Calculated properties

At the r²SCAN level, the (21-30) surface of Li2Pt in P6/mmm shows a surface formation energy of 0.9 J m⁻².